First-principles data

4H-SiC, O–Ti defect pair (O_{i}–Ti_{Si}), 4H polytype, charge +1, spin 1/2, on the quasi-cubic site of Si, about Cs symmetry, nucleus: Si with 1 O at 1.69 Å and 3 C at 1.83 to 1.86 Å, 2.67 Å from the atom with the most spin | DD-PBE0 on HSE06 geometries (remark: the isotropic part lacks core polarization) | ²⁹Si a_iso -19.0 MHz | ²⁹Si anisotropic hyperfine parameter b (with A∥ = a + 2b) -3.88 MHz